DFT results

compound, space group, case, functional, remark, ionization potential [eV], measured
ScGaN2, P3m1, "(11-20) surface, 8.4 Å film", r²SCAN, -, 4.47, -
α-CdSO4, Pmn21, "(100) surface, 13.2 Å film", HSE06@PBE, -, 8.98, -
BaZnF4(110) surface, Cmc2_1, 12.1 Å film, PBEsol, -, 6.14, -
InN(11-20) surface, -, 10.7 Å film, PBEsol, -, 5.39, -
wurtzite HgSe, P63mc, "(10-10) surface, 15.1 Å film", HSE06, -, 5.71, HgSe (F-43m): ionisation energy = 5.8 eV (photoelectric threshold)
BiSbS3, Cm, "sheet, 2 layers", r2SCAN+D3(BJ), doubtful, 6.40, -
ordered Sn0.8Ge0.2S0.6Te0.4(010) surface, R3m, 8.3 Å film, PBE, -, 4.55, -
ordered GaSe0.5S0.5, R3m, "2D sheet, 1 layer", PBE+D3(BJ), doubtful, 5.93, -